crystal	symmetry	case	method	result
YbIrIn5	P4/mmm, no. 123	193Ir Mössbauer spectrum	DFT (r2SCAN)	iridium isomer shift referenced to metallic iridium -0.68 mm/s
CsAcW2O7	P4/mmm	-	hybrid DFT (HSE06)	calculated E_g 1.6 eV
Ba2EuPuO6	P21/c	-	r²SCAN+U	largest magnetic moment from the spin density integrated over an atomic sphere 5.94 μ_B; ΔE (lowest non-altermagnetic order minus lowest altermagnetic order) -4.0 meV per magnetic atom
CsAgAlF6	Pnma, no. 62	-	hybrid DFT (HSE06)	calculated minimum direct energy gap 2.72 eV
ScTi2VO6	P1, no. 1	-	r²SCAN+U	ratio of bulk modulus to shear modulus 2.37; compressional wave velocity 8.26 km/s; S-wave velocity V_S 4.29 km/s; average elastic wave velocity v_m 4.80 km/s; characteristic Debye temperature Θ 645 K; minimum lattice thermal conductivity 1.9 W/(m K)
RbPaOBr4	C2/m	-	r²SCAN+rVV10 shifted to the HSE06 gap	E_onset (direct absorption, α = 1/μm) 4.11 eV; calculated absorption onset energy minus bandgap 0.36 eV; E_onset (direct absorption, α = 10/μm) 4.23 eV; direct contribution to the absorption coefficient at 589 nm 0.00 per μm; ideal solar cell efficiency for a 0.5 μm thick absorber with direct absorption only 0.0 %
Ba3Pt7Ag2	R-3m	-	DFT (r2SCAN)	interband contribution to ε_2 at 0.5 eV 28; interband contribution to ε_2 at 0.75 eV 18; interband contribution to ε_2 at 1 eV 18; interband contribution to ε_2 at 1.25 eV 21; interband contribution to ε_2 at 1.5 eV 31; interband contribution to ε_2 at 2 eV 25
Ba2Ge3	Imm2, no. 44	-	DFT (r2SCAN)	average Ba Bader charge 1.24 e; average Ge Bader charge -0.83 e
Ca2Ag5Ga2	P4/mmm, no. 123	-	DFT (r2SCAN)	interband contribution to ε_2 at 3 eV 4.5; interband contribution to ε_2 at 5 eV 4.0
VO2(B)	C2/m, no. 12	-	r²SCAN+U	V 3d contribution to N(E_F) in states per eV per V atom 0.58; O 2p contribution to N(E_F) in states per eV per O atom 0.074
Ba3Au4In4	Immm, no. 71	-	DFT (r2SCAN)	formation energy from the elements -0.7 eV atom⁻¹
Cs2AmO2Cl4	C2/m, no. 12	-	r²SCAN+rVV10 shifted to the HSE06 gap	calculated absorption onset energy minus bandgap 0.47 eV; E_onset (direct absorption, α = 10/μm) 4.01 eV; direct contribution to the absorption coefficient at 589 nm 0.00 per μm; ideal solar cell efficiency for a 0.5 μm thick absorber with direct absorption only 7.6 %
EuPd2Bi2	P4/nmm, no. 129	-	r²SCAN+rVV10	electronic density of states N(E_F) with SO coupling 0.77 per eV per atom
BiSbO4	P21/c, no. 14	-	hybrid DFT (HSE06)	calculated minimum direct energy gap 3.07 eV; calculated fundamental gap including spin–orbit effects 2.83 eV; calculated direct gap E_g,dir with spin-orbit coupling included 2.83 eV
Y2Pd2Sn	Cmmm, no. 65	119Sn Mössbauer spectrum	DFT (r2SCAN)	δ(Sn) relative to CaSnO3 or SnO2 1.81 mm/s; quadrupole splitting (QS) at the Sn site -1.42 mm/s; zz component of the Sn electric-field-gradient tensor in its principal axis system 16.9 ×10²¹ V/m²; η_Q(Sn) 0.25
Sr6Bi3Sb	P21/c	-	r²SCAN shifted to the HSE06 gap + SOC	calculated absorption onset energy minus bandgap 0.00 eV; E_onset (direct absorption, α = 10/μm) 1.57 eV; direct contribution to the absorption coefficient at 589 nm 29 per μm; ideal solar cell efficiency for a 0.5 μm thick absorber with direct absorption only 16.6 %